Computed values

1. wurtzite InN [P63mc], Zn on In's site: DFT (r2SCAN) shortest Zn–N separation, defect charge 0 2.04 Å, off-centre displacement of the Zn atom at charge 0 0.02 Å, shortest Zn–N separation, defect charge -1 2.06 Å, off-centre displacement of the Zn atom at charge -1 0.01 Å
2. Si [Fd-3m], in tension along [110], other stresses relaxed: DFT (r2SCAN) lateral strain in the [001] direction at 1% elongation -0.4 %, lateral strain in the [001] direction at 2.5% elongation -0.9 %, lateral strain in the [001] direction at 5% elongation -1.8 %, lateral strain in the [001] direction at 7.5% elongation -2.7 %, lateral strain in the [001] direction at 10% elongation -3.7 %, lateral strain in the [001] direction at 12.5% elongation -4.9 %